{"compound": "Na2MgF4", "space_group": "I4/mmm", "method": "PET-MAD-S 1.6 (machine-learned potential)", "compression modulus [GPa]": 62}
{"compound": "half-Heusler MgPtSb", "space_group": "F-43m", "method": "DFT-PBE", "compression modulus [GPa]": 89}
{"compound": "hexagonal HfSiC2", "space_group": "P-6m2", "method": "r2SCAN+rVV10", "compression modulus [GPa]": 159}
{"compound": "orthorhombic GaInNAs", "space_group": "Pmm2", "method": "DFT-PBEsol", "compression modulus [GPa]": 91}
{"compound": "hexagonal PdIrRe6", "space_group": "P-6m2", "method": "SevenNet-l3i5 (machine-learned potential)", "compression modulus [GPa]": 348}
{"compound": "monoclinic GeSSe", "space_group": "P2/m", "method": "PBE+D3(BJ)", "compression modulus [GPa]": 40}
{"compound": "cubic CaSr", "space_group": "Pm-3m", "method": "DFT-PBEsol", "compression modulus [GPa]": 14}
{"compound": "cubic SnZn4SiO8", "space_group": "F-43m", "method": "DFT-PBE", "compression modulus [GPa]": 157}
{"compound": "hexagonal CdAu2Ru2Ge", "space_group": "P-6m2", "method": "MACE-MPA-0 (machine-learned potential)", "compression modulus [GPa]": 156}
{"compound": "NaAg2", "space_group": "Fd-3m", "system": "at 2.5 GPa", "method": "PW91", "compression modulus [GPa]": 68}
{"compound": "trigonal GaAl2NAs2", "space_group": "P3m1", "method": "PET-OMat-S (machine-learned potential)", "compression modulus [GPa]": 75}
{"compound": "orthorhombic V3O2F4", "space_group": "Pmn21", "method": "PET-OMat-S (machine-learned potential)", "compression modulus [GPa]": 119}
{"compound": "Cd2SnO4", "space_group": "Fd-3m", "method": "DFT-r2SCAN", "compression modulus [GPa]": 147}
{"compound": "rhombohedral Co4FeCrGe2", "space_group": "R-3m", "method": "PET-OMat-S (machine-learned potential)", "compression modulus [GPa]": 182}
{"compound": "Sn2CSi5", "space_group": "P-42m", "method": "SevenNet-0 (machine-learned potential)", "compression modulus [GPa]": 75}
{"compound": "cubic Ti2C", "method": "DFT-r2SCAN", "compression modulus [GPa]": 149}
{"compound": "NbTi3Si2Ge2", "space_group": "Pmmm", "method": "DFT-PBE", "compression modulus [GPa]": 129}
{"compound": "Ca2FeCoO6", "space_group": "Fm-3m", "method": "PET-OMat-S (machine-learned potential)", "compression modulus [GPa]": 132}
{"compound": "trigonal Al4Te2SeS", "space_group": "P3m1", "system": "on the lattice of Ga4Te2SeS", "method": "MACE-MPA-0+D3(BJ) (machine-learned potential)", "compression modulus [GPa]": 31}
{"compound": "orthorhombic Ga4PAs3", "space_group": "Pmm2", "method": "DFT-r2SCAN", "compression modulus [GPa]": 77}
{"compound": "monoclinic PtCo2HfSi4", "space_group": "Pm", "method": "SevenNet-0 (machine-learned potential)", "compression modulus [GPa]": 159}
{"compound": "trigonal InCaLiF6", "space_group": "P-31c", "method": "DFT-PBE", "compression modulus [GPa]": 55}
{"compound": "tetragonal TaCuRbN2", "space_group": "P-4m2", "method": "MACE-MPA-0 (machine-learned potential)", "compression modulus [GPa]": 52}
{"compound": "NaYF4", "space_group": "R-3m", "method": "DFT-PBEsol", "compression modulus [GPa]": 55}
{"compound": "cubic HfSrO3", "space_group": "Pm-3m", "method": "DFT (LDA)", "compression modulus [GPa]": 188}
{"compound": "BiInN2", "space_group": "P4/mmm", "method": "PET-MAD-S 1.6 (machine-learned potential)", "compression modulus [GPa]": 151}
{"compound": "orthorhombic VAlO4", "space_group": "Cmmm", "method": "DFT-PBE", "compression modulus [GPa]": 202}
{"compound": "LaBi3", "space_group": "Pm-3m", "method": "DFT-r2SCAN", "compression modulus [GPa]": 56}
{"compound": "Pb2ZrHfO6", "space_group": "R3m", "method": "SevenNet-l3i5 (machine-learned potential)", "compression modulus [GPa]": 119}
{"compound": "tetragonal Al3AsSb2", "space_group": "I-4m2", "method": "PBE+D3", "compression modulus [GPa]": 57}
{"compound": "cubic VAgO3", "space_group": "Fd-3m", "system": "on the lattice of AgSbO3", "method": "DFT-r2SCAN", "compression modulus [GPa]": 92}
{"compound": "Fe2Ir3PdNi2", "space_group": "Pmm2", "method": "PET-OMat-S (machine-learned potential)", "remark": "not the ground state", "compression modulus [GPa]": 171}